Computed values

Formula & Space group & Case & Theory & Remark & Result \\
\hline
Mn3Al4 & I4/mmm & no spin & r²SCAN & - & computed bandgap 0.00 eV \\
CaTi$_{2}$O$_{5}$ & No. 59 & - & r2SCANh & - & computed smallest direct band-gap energy E$_{g}$,dir 4.52 eV; ρ 3.51 g/cc; decomposition energy (negative if stable) 24 meV/atom \\
LaNd$_{63}$ & No. 225 & - & r²SCAN & 4f moments left out & net magnetic moment μ 0.00 Bohr magnetons per atom \\
K$_{2}$TiSi$_{3}$O$_{9}$ & No. 176 & - & r2SCAN+rVV10 & or more & electron effective mass in the heaviest direction 50 mₑ \\
TiPt$_{2}$ & No. 71 & - & r²SCAN & - & net magnetic moment μ 0.00 Bohr magnetons per atom \\
K$_{2}$AgP & No. 63 & - & r2SCAN+rVV10 & - & modulus of rigidity 14 GPa; E-modulus 36 GPa \\
Ta$_{2}$Nb$_{3}$C$_{4}$ & No. 12 & P$_{i}$ & r²SCAN & - & binding energy of a single interstitial P atom -0.94 eV; effective volume of one added phosphorus atom 15.6 Å^3; change in the cell's net magnetic moment due to a single phosphorus interstitial 0.00 μ_B \\
Ti$_{4}$MoCo$_{3}$ & No. 123 & - & r²SCAN & - & equilibrium crystal shape (ECS) elongation 1.004; flatness of the crystal's equilibrium form 1; Wulff-shape surface energy Σγ_hkl A$_{hkl}$/ΣA_hkl 2.36 J m-2; formation energy of a 5 nm nanoparticle -0.042 eV/atom; sphericity Ψ of the equilibrium particle shape 0.94 \\
1T-zirconium disulphide & No. 164 & - & r2SCAN+rVV10 & - & V/N 22.9 Å3/atom \\
La$_{4}$ZrN$_{4}$ & No. 12 & rich: N & r²SCAN & - & surface energy γ of the lowest-energy face in its most stable termination at the nitrogen-rich limit 0.57 J m-2; work function of the most stable termination of the lowest-energy surface in the N-rich limit 2.49 eV \\
Li$_{5}$Fe$_{7}$O$_{12}$(101) & No. 5 & - & r2SCAN+U & - & E$_{ads}$(H) on an anion -0.58 eV \\
Ag8Cu8Hg7MnGe8S32 & I-4 & - & r²SCAN & the magnetic order is undecided & maximum local magnetic moment 4.23 μ_B; saturation magnetic polarisation J$_{s}$ 0.04 T; energy of the lowest non-ferromagnetic order relative to the ferromagnetic state 0.0 meV per magnetic atom \\
AgCuHgSnTe$_{4}$(102) & No. 82 & - & r2SCAN+rVV10 & - & surface energy per unit area 0.42 J m-2 \\
Nb6ReAu & Pm-3 & - & r²SCAN & - & formation energy per atom -0.18 eV/atom \\
KHo$_{2}$CuSe$_{4}$(130) & No. 63 & - & r²SCAN & 4f levels left out & VBM depth below vacuum 4.52 eV \\
FePd$_{2}$Cu & No. 123 & - & r²SCAN & - & V/N 13.5 Å3/atom \\